{"formula": "Cd5HgS2Te4", "sg": "P3m1, trigonal", "xc": "DFT-HSE06", "energy of formation [eV/atom]": -0.56}
{"formula": "RbK3Se2", "sg": "P-4m2", "xc": "optPBE-vdW", "energy of formation [eV/atom]": -1.17}
{"formula": "vanadium tetraphosphide (VP4)", "sg": "C2/c, monoclinic", "xc": "DFT (LDA)", "remark": "doubtful: it includes the strain energy of another functional's geometry", "energy of formation [eV/atom]": -0.44}
{"formula": "CaCo2As2", "sg": "P-3m1", "xc": "PET-OMat-S (machine-learned potential)", "energy of formation [eV/atom]": -0.51}